Calculated properties

According to LDA on r2SCAN+rVV10 geometries, a ferroelectric o-phase (Pca21) Hf0.5Zr0.5O2 (111) layer between two grounded Ru (0001) contacts (6 cation planes thick, ordered alloy, hcp Ru strained to fit the film, abrupt single-domain model, polarization counted from cubic fluorite, with Ta in place of all the outermost cations and 1/2 O added for each outermost cation at its top interface, polarized away from the top interface) (remark: not checked against measurements) has a Φn(top interface) − Φn(stoichiometric top interface) of -0.51 eV.